DFT results

* PbSe [F-43m]: DFT (PBE) (remark: doubtful: the cell is unstable against strain in DFT) elastic constant C11 33.53 GPa, elastic constant C12 29.30 GPa, elastic constant C44 -4.71 GPa
* SnPdCuAu [P3m1]: SevenNet-l3i5 (machine-learned potential) elastic constant C11 88.14 GPa, elastic constant C12 109.2 GPa, elastic constant C13 69.90 GPa, elastic constant C33 157.2 GPa, elastic constant C44 20.34 GPa
* IrNiSi [F-43m]: DFT-LDA (remark: doubtful: the cell is unstable against strain in DFT) elastic constant C11 236.9 GPa, elastic constant C12 231.6 GPa, elastic constant C44 -35.71 GPa
* Ni₄CdCaO₈ [F-43m]: CHGNet 0.3.0 (machine-learned potential) elastic constant C11 -0.05 GPa, elastic constant C12 158.9 GPa, elastic constant C44 31.53 GPa
* ZnSn₂SeTe₂ [P3m1]: PET-OMat-S (machine-learned potential) (remark: doubtful: the cell is unstable against strain in DFT) elastic constant C11 -160.5 GPa, elastic constant C12 232.4 GPa, elastic constant C13 6.92 GPa, elastic constant C33 15.90 GPa, elastic constant C44 -270.1 GPa
* AlCu₆Ir [R-3m]: SevenNet-l3i5 (machine-learned potential) elastic constant C11 235.7 GPa, elastic constant C12 130.8 GPa, elastic constant C13 85.12 GPa, elastic constant C33 240.8 GPa, elastic constant C44 19.92 GPa
* WTa₂N₃ [P-6]: MACE-MPA-0 (machine-learned potential) elastic constant C11 320.0 GPa, elastic constant C12 393.8 GPa, elastic constant C13 230.0 GPa, elastic constant C33 476.3 GPa, elastic constant C44 78.53 GPa
* Ag₆YEr [R-3m]: SevenNet-l3i5 (machine-learned potential) elastic constant C11 94.80 GPa, elastic constant C12 64.68 GPa, elastic constant C13 60.59 GPa, elastic constant C33 86.80 GPa, elastic constant C44 5.45 GPa